| formula | space group | theory | result |
|---|---|---|---|
| MgAg3Ga2 | Cmmm | r2SCAN meta-GGA | permittivity at 633 nm (ε1) -19; permittivity at 633 nm (ε2) 19 |
| orthorhombic MgSc4Sb5 | Immm | r2SCAN+rVV10 | states at the Fermi level 0.27 per eV per atom |
| orthorhombic MgBaK2Sb2 | Pmc2_1 | r2SCAN+rVV10 | computed least direct gap with spin-orbit coupling 0.84 eV |
| monoclinic Pd4NiFe | C2/m | r2SCAN meta-GGA | mean Bader basin volume (Fe) 10.9 Å³; mean Bader basin volume (Ni) 11.6 Å³; mean Bader basin volume (Pd) 15.3 Å³ |
| orthorhombic Ga4NiHf | Cmcm | r2SCAN meta-GGA | unscreened plasma energy of free electrons 3.80 eV; least unscreened plasma energy over polarisations 3.35 eV; lowest plasmon 15.10 eV; sunlight absorbed by an opaque piece 38 %; daylight through a 10 nm film 13 %; width of hyperbolic range 0.00 eV |
| monoclinic Dy2OS2 | P2_1/c | r2SCAN meta-GGA | mean Bader basin volume (Dy) 14.8 Å³; mean Bader basin volume (O) 12.7 Å³; mean Bader basin volume (S) 26.8 Å³ |
| rhombohedral NiCo3Mg2 | R-3m | r2SCAN meta-GGA | absorption of a small sphere in water (400 to 700 nm) 19 μm²/μm³; absorption of a small sphere in water (700 to 1350 nm) 4.1 μm²/μm³ |
| tetragonal Au2Sr4BaO8 | I4/mmm | r2SCAN meta-GGA | quadrupole coupling size (Sr) 49.8 MHz; highest NQR line (Sr) 8.30 MHz; field gradient Vzz (O) 13.3 ×10²¹ V/m²; field gradient's asymmetry (O) 0.07; quadrupole coupling size (O) 8.23 MHz; highest NQR line (O) 2.47 MHz |
| orthorhombic CrEr3S6 | Pnnm | r2SCAN meta-GGA | Curie temperature without 4f moments 40 K; mean field temperature without 4f moments 102 K; Curie Weiss temperature without 4f moments 98 K; magnon bandwidth 35 meV; spin wave stiffness 34 meV Å²; exchange stiffness 0.21 pJ/m |
| monoclinic CuPd2Ca4 | Cm | r2SCAN meta-GGA | states at the Fermi level 0.38 per eV per atom |
| monoclinic ordered Cs0.5Na0.5Ge | P2_1/c | r2SCAN meta-GGA | electron density of states mass 0.83 m_e; effective density of conduction states at 300 K 1.9e+19 per cm³; distance to the next conduction band 0.10 eV; hole mass 1.6 m_e; hole density of states mass 2.2 m_e; effective density of valence states at 300 K 8.3e+19 per cm³ |
| K2Y2UTe6 | C2/m | r2SCAN+rVV10 | energy of formation -1.45 eV per atom |
| orthorhombic SnPdAgS4 | Imma | r2SCAN meta-GGA | field gradient Vzz (Ag) -3.32 ×10²¹ V/m²; field gradient's asymmetry (Ag) 0.90; field gradient Vzz (Sn) -7.42 ×10²¹ V/m²; field gradient's asymmetry (Sn) 0.15 |
| monoclinic GaMnCuSe3 | Cm | r2SCAN meta-GGA | elastic constant (C46) -6.0 GPa |
| hexagonal PbCuEr | P6_3mc | r2SCAN meta-GGA | mean Bader basin volume (Er) 17.0 Å³; mean Bader basin volume (Cu) 18.0 Å³; mean Bader basin volume (Pb) 30.3 Å³ |
| Sc4TeS2 | Cmcm | r2SCAN meta-GGA | interband ε2 (3 eV) 6.0; interband ε2 (5 eV) 7.4 |